First-principles data

formula & case & method & remark & result \\
\hline
O-site N near the a-Al2O3/a-InGaZnO4 interface & z = 6.6 Å into a-InGaZnO4 (z = 0 at interface 2), bonding neighbors: 2 Ga, 1 In, 1 Zn & DFT-HSE06 & one site in one model; one charge is only metastable; the glass itself may hold the carrier; includes a wider rearrangement of the stack; not converged with the cell's size; an unsure charge correction; this method missed its lab check & (+4/+3) charge transition level above the VBM of amorphous InGaZnO4 2.74 eV; E_CBM(a-InGaZnO4) − ε(+4/+3) -0.12 eV; (+4/+3) charge transition level above the VBM of amorphous Al2O3 2.68 eV; E_CBM(a-Al2O3) − ε(+4/+3) 2.76 eV \\
Si-site In near the a-SiO2/a-InGaZnO4 interface & d = 2.1 Å from interface 1 into a-SiO2, local coordination 4 × O & TASK & one site in one model; a metastable level in HSE06; includes a wider rearrangement of the stack; involves a charge at which the stack's own anions bond to each other; not converged with the cell's size; its depth differs with its charge; the same calculation in HSE06 missed its lab check & (+1/0) charge transition level above the VBM of amorphous InGaZnO4 0.11 eV \\
Ga-site Sn near the a-HfO2/a-InGaZnO4 interface & 1.2 Å from interface 1 on the amorphous InGaZnO4 side & HISS & one site in one model; a metastable level in HSE06; the glass itself may hold the carrier; includes a wider rearrangement of the stack; the same calculation in HSE06 missed its lab check & (0/-1) charge transition level above the VBM of amorphous InGaZnO4 2.91 eV \\